Computed values

We ran PBE+D3(BJ) on an arsenic-on-tellurium substitution (next to 1 Bi and 2 Sb) in BiSbTe3 (Cm) (As doping level: 5.56%) and found that its density of states N(E) averaged over approximately EF ± 0.4 eV is 0.237 states/eV per atom.

We ran DFT-PBEsol on a tin-on-hafnium substitution (next to 4 C and 2 N) in Hf4C3N (Pm-3m) (1/16 substitution) and found that its density of states N(E) averaged over approximately EF ± 0.4 eV is 0.205 states/eV per atom.

We ran DFT-PBEsol on C15b MgCu4Sn and found that its density of states N(E) averaged over approximately EF ± 0.4 eV is 0.162 states/eV per atom.

When GaAl3N2As2 (R3m) is calculated with SCAN, the density of states N(E) averaged over approximately EF ± 0.4 eV is 0.136 states/eV per atom.